Compound  Space group  System  Functional  Remark  Result
LuPtAl  Pnma  r²SCAN meta-GGA geometry, axes labelled c, a, b from longest to shortest  r²SCAN + spin-orbit coupling + Boltzmann transport with a constant mean free path  the same calculation in r2SCAN missed its lab check; the mean Hall coefficient's sign depends on the scattering that is assumed  ordinary weak-field Hall coefficient at 295 K (negative if electron-like) (field along a) 0.584 ×10⁻¹⁰ m³/C; ordinary weak-field Hall coefficient at 295 K (negative if electron-like) (field along b) -0.909 ×10⁻¹⁰ m³/C; ordinary weak-field Hall coefficient at 295 K (negative if electron-like) (field along c) 1.16 ×10⁻¹⁰ m³/C; ordinary weak-field Hall coefficient at 295 K (negative if electron-like) (averaged over directions) 0.279 ×10⁻¹⁰ m³/C
formation of RhH(Me-amd)(NH2)(CO)2 from Rh(Me-amd)(CO)2 and NH3 by gas-phase oxidative addition  -  Me-amd: N,N'-dimethylacetamidinate  PBE0-D3(BJ)//ωB97X-D3(BJ)  the same calculation in ωB97M-V missed its lab check on transition metals' reaction enthalpies; a species has a lower, rearranged form  reaction enthalpy at 298 K 111.1 kJ/mol
Pt  Fm-3m  free-standing 1.72 nm diameter [110] nanowire, 43 atoms per unit cell, T = 300 K, transport along the wire axis  DFT (PBEsol)  not checked against measurements; the k-mesh may miscount a channel  ballistic conductance (Fermi level shifted by -0.2 eV) 40.5 G₀; ballistic conductance (Fermi level shifted by -0.1 eV) 43.4 G₀; ballistic conductance (Fermi level shifted by +0.1 eV) 40.0 G₀; ballistic conductance (Fermi level shifted by +0.2 eV) 35.7 G₀
InGaZnO4  P2/m  O self-interstitial, Ga and Zn ordered in rows, charge +1, spin 1/2, about Cs symmetry, nucleus: In with 6 O at 2.14 to 2.26 Å, 5.71 Å from the atom with the most spin, mean of 2 alike  DD-PBE0 on HSE06 geometries  the state is in doubt  quadrupole coupling eQVzz/h of ¹¹⁵In 198 MHz; net spin on the atom (in its Voronoi cell) 0.000 electrons
SiO2 on the polar faces of 4H-SiC  -  Si atom (bonded to 4 C at 1.79 to 1.92 Å; 1.8 Å from the defect's centre; 1.4 Å into the 4H-SiC from the interface at the C face (000-1) of 4H-SiC) at a C dangling bond (backed by three Si) (charge -1; 0.8 Å into the 4H-SiC from the interface at the C face (000-1) of 4H-SiC) in a stack  HSE06 ΔSCF  atoms' shifts narrowly missed their lab check; one small model of the interface; the frozen core made Si's shifts 12% too large in test molecules  core-level Si 2p binding-energy shift (relative to the mean line inside the 4H-SiC without the defect) -1.01 eV
amorphous In-Ga-Zn-O (In:Ga:Zn = 3:1:2)  -  O atom (bonded to 3 In; 2.08 Å from the defect) at interstitial H (charge -1; as a hydroxyl; nearest metals Zn at 2.3 Å, In at 2.4 Å, In at 2.7 Å, In at 2.8 Å and In at 3.0 Å)  LAK on r²SCAN geometries  such values missed their lab check; a learned potential made the glass; metals trap two of the electrons, and in HSE06 such forms are almost never as stable as charge +1; includes a lasting rearrangement of the glass  quadrupole coupling C_Q of ¹⁷O 5.01 MHz
amorphous In-Ga-Zn oxide (In:Ga:Zn = 1:3:2)  -  O atom (bonded to 1 In and 2 Ga; 2.78 Å from the defect) at interstitial H (charge -1; as H on metal; nearest metals Zn at 1.9 Å, In at 1.9 Å, Ga at 2.6 Å, In at 2.8 Å and Zn at 2.8 Å)  HSE06 on r²SCAN geometries  such values missed their lab check; a learned potential made the glass; usually not the lowest form at this charge; includes a lasting rearrangement of the glass  quadrupole coupling C_Q of ¹⁷O -4.18 MHz
the gas-phase dissociative electron attachment e⁻ + Ru(PF3)4 → Ru(PF3)3 + PF3⁻  -  -  r²SCAN-D4//ωB97X-D3(BJ)  not checked against measurements; a ground state's spin is unsure  thermochemical threshold energy at 0 K 2.10 eV
the aqueous cleavage of the Si-O bond of Si(CH3)3-OSiH3 (a cluster model of a low-k organosilicate) by acetic acid  -  3 further explicit waters, etchant at 1 mol/L, an alternative to the lowest path found, direct path with no adduct  ωB97M-V/SMD//B3LYP-D4  this method missed its lab check  Gibbs energy barrier at 25 °C (largest rise from the reactants or any minimum reached first) 117.8 kJ/mol
polar orthorhombic (Pca21) ZrO2 with Cd on 9.38% of the cation sites and compensating vacancies on 4.69% of the O sites  -  stress-free, one quasi-random Zr29Cd3O61 cell  r²SCAN+rVV10  not checked against measurements; the polar phase is strongly distorted  mean optical permittivity 4.94
Hf0.5Zr0.5O2:Ti (Pca2₁, Ti on 6.25% of cation sites)  -  biaxially strained (-2%) (001) film, single Hf15Zr15Ti2O64 SQS, coherent polarization reversal through the tetragonal structure  DFT-LDA  the same calculation in r2SCAN+rVV10 missed its lab check; real films switch at far lower fields  intrinsic coercive field from the path's steepest slope (forward) 14.0 MV/cm; intrinsic coercive field from the path's steepest slope (backward) 15.2 MV/cm
Al_Hf at the 180° domain wall on (010) in polar orthorhombic Hf0.5Zr0.5O2 (space group Pca2_1)  -  Pbca-type DW (tetragonal-mode reversal, no polar-layer shift), alternating (001) cation planes, charge state -1, defect site (0, 0, 0) of the nonpolar parent, 53 Å² of DW per defect, DW migration with O crossing the cation plane  LDA on r²SCAN+rVV10 geometries  not checked against measurements  barrier for the same area of wall without the defect 0.766 eV
two CsCl-type RuAl(110) crystals separated by 7 atomic planes of rock-salt TiN(111) with N termination  -  written from the bottom layer up, lattice-matched with 6:10:6 surface cells, strains up to 1.6%, close-packed rows misoriented by 19° at the lower interface and 19° at the upper  r2SCAN meta-GGA  an idealized interface  interlayer spacing (between the lower RuAl and the TiN) 1.65 Å; shortest Al-N distance (between the lower RuAl and the TiN) 1.90 Å; shortest Al-Ti distance (between the lower RuAl and the TiN) 2.81 Å; shortest Ru-N distance (between the lower RuAl and the TiN) 1.93 Å; shortest Ru-Ti distance (between the lower RuAl and the TiN) 2.68 Å
methylated amorphous SiO2 (a model of SiOCH), with 2.8 Si-CH3 and 1.4 OH per nm²  -  reaction O-H* + butanal → O-(butanal·H)*, 1.45 nm² cell  HSE06-D3(BJ)//r²SCAN+rVV10  r2SCAN+rVV10 missed its lab check on barriers; one patch of a glass that a learned potential made; the slab may have a lower form  activation barrier (from the adsorbed state) 1.81 eV; transition-state energy (relative to the separated reactants) 0.91 eV
CH3I bound to the (001) face of β-Mo2N terminated by both molybdenum and nitrogen  -  -  rev-vdW-DF2  -  shortest bond from adsorbate I to surface Mo 2.88 Å; C-H bond length within the adsorbate 1.09 Å; C-I bond length within the adsorbate 2.30 Å
w-AlN:(Hf,C) with Hf substituting 8.33% of cations and C substituting 8.33% of anions  -  zero pressure, one Al44Hf4C4N44 SQS  r²SCAN+rVV10  not checked against measurements  lattice constant a 3.174 Å; lattice constant c 4.944 Å
Cu  Fm-3m  B-F pair (interstitial B and F on Cu's site), 108-atom host supercell, defects separated by 1.42 Å, no host atom adjacent to both, 4 copper atoms next to the boron  PBEsol on rescaled r²SCAN geometries  not checked against measurements; the lone B has another site of nearly the same energy; the interaction reaches far, so further shells and periodic images may matter  binding energy (positive if they attract) 1.094 eV
antipolar Pbca phase of ZrO2 with 3.12% Sn substitution on the cation sublattice  -  zero pressure, one Zr31SnO64 SQS  r2SCAN meta-GGA  not checked against measurements  calculated band gap (counting any defect levels) 4.2 eV
gas-phase reaction MoO2Br2 + Si(OSiH3)3 → MoO2Br + SiBr(OSiH3)3  -  second reactant: a molecular model of an E′ centre, which is a threefold Si with an unpaired electron; surface modeled: silica  ωB97X-D3(BJ)  -  Mo-Br distance (reacting bond in the first reactant) 2.38 Å; Mo-Br Mayer bond order (reacting bond in the first reactant) 1.03; Hirshfeld charge on the Mo in the first reactant 0.83 e
Al  Fm-3m  cleavage through a sheet of Hf on Al sites in the (111) plane, 3.63 Hf per nm² or 1 per 4 primitive cells of the plane, neutral cell, cut between atomic planes 2.30 Å apart  r2SCAN meta-GGA  -  traction (at a rigid opening of 2.2 Å) 2.89 GPa
tetragonal (P42/nmc) HfO2 with Mg on 3.12% of the cation sites and compensating vacancies on 1.56% of the O sites  -  clamped to the polar phase's (001) plane at -2% biaxial strain, in its own lowest orientation, one quasi-random Hf31MgO63 cell  HSE06 on r²SCAN+rVV10 geometries  not checked against measurements  calculated band gap (counting any defect levels) 6.0 eV
isolated neutral Se–Bi diatomic system  -  pair energy minus the sum of the isolated-atom energies, lowest state found  scalar-relativistic Hartree-Fock  not checked against measurements; lacks spin-orbit coupling, which matters here  interaction energy (1.8 Å apart) 8.358 eV; interaction energy (2 Å apart) 2.533 eV; interaction energy (2.2 Å apart) 0.234 eV
rutile TiO2 with 2 Al for Ti and 1 O vacancy in 8 formula units  -  lowest arrangement found, (101) film clamped to the lattice of IrO2, space group P1, the ideal rutile cell's axes  r²SCAN+rVV10  not checked against measurements  lattice constant a 4.589 Å; lattice constant b 4.474 Å; lattice constant c 2.958 Å; volume per formula unit 30.36 Å³; largest deviation of a cell angle from 90° 1.7 degrees
amorphous In-Ga-Zn oxide (In:Ga:Zn = 1:1:2)  -  O atom (bonded to 4 Zn; 2.79 Å from the defect) at an O vacancy holding one H (charge -1; as H on metal; the missing O was bonded to 1 In, 1 Ga and 2 Zn; nearest metals In at 1.7 Å, In at 2.1 Å, Zn at 2.2 Å, Ga at 2.7 Å and Zn at 3.2 Å)  r2SCAN meta-GGA  such values missed their lab check; a learned potential made the glass; metals trap two of the electrons, and in HSE06 such forms are almost never as stable as charge +1; includes a lasting rearrangement of the glass  quadrupole coupling C_Q of ¹⁷O -1.35 MHz; field-gradient asymmetry η 0.31